- reaction Ni(CH2CHCH2)(Cp)* → Ni(CH2CHCH)(Cp)* + H* on Ni/Si-terminated NiSi(010) (axes b < a < c): harmonic transition-state theory on rev-vdW-DF2 (remark: this method missed its lab check on barriers) log10 of the forward rate constant in s⁻¹ at 200 °C 5.0, log10 of the forward rate constant in s⁻¹ at 300 °C 6.5, log10 of the forward rate constant in s⁻¹ at 400 °C 7.5, log10 γ at 300 °C, γ = reaction probability per gas-surface collision 0.0
- low-cristobalite SiO$_2$(101) (single-silanol coverage: 4.9 nm⁻²), band of the Sn-O stretch of OH bonded to Sn (one mode per cell) at the reacting site after the step Sn-O-H* + HfCl4 → Sn-O-HfCl3* + HCl (earlier: SnCl4 binds at O-H and loses Cl as HCl, then H2O replaces the grafted group's Cl with OH, releasing HCl (three times)), simulation cell of 1.6 nm²: rev-vdW-DF2 (remark: not checked against measurements; the product may have lower forms) infrared band strength per cell for out-of-plane polarisation 2.9 km/mol
- 4H-SiC (P63mc) doped with beryllium to 1.3×10²¹ cm⁻³ (2.78% of the carbon sites), neutral dopant in a periodic supercell, quasi-cubic site with 4 Si neighbors, undoped r2SCAN lattice parameters, 3m site symmetry, without SOC: LAK on r²SCAN geometries (remark: not checked against measurements; another form is close in energy, and other methods may prefer it; the valence band edge is ill-defined) calculated mean position of the second-lowest majority-spin-channel impurity band within the gap with respect to the valence-band top 0.63 eV, calculated lowest energy of the second-lowest majority-spin impurity band in the forbidden gap, measured from the valence-band maximum 0.32 eV, calculated upper edge of the second-lowest majority-channel impurity band within the gap, above the valence-band edge 0.84 eV, occupation of the second majority-spin in-gap impurity band counted up from the lowest 100 %, Be-projected weight of the second-lowest majority-spin impurity band within the bandgap 26 %, projected weight on the beryllium dopant's neighbours of the second-lowest majority-spin impurity band in the band gap 27 %
- the aqueous oxidation of the Ge-H bond of GeH2(GeH3)-H (a cluster model of germanium) by ClO⁻, 3 further explicit waters, etchant at 1 mol/L, one-step oxidation: ωB97M-V/SMD//B3LYP-D4 (remark: this method missed its lab check) Gibbs free energy of the reactant complex relative to the separated reactants at 25 °C 31.1 kJ/mol, Gibbs energy of the transition state relative to the separated reactants (Ge-O forms, H-O forms, Ge-H breaks and O-Cl breaks, 25 °C) 133.8 kJ/mol, free energy of the product complex with respect to the isolated reactants at 25 °C -315.0 kJ/mol